Calculated properties

compound; space group; functional; enthalpy of mixing ΔH_mix from the P3m1 end members SnSi3 and GeSi3 [meV atom⁻¹]
Sn2GeSi9; P31m, #157; DFT (PBE); -2.249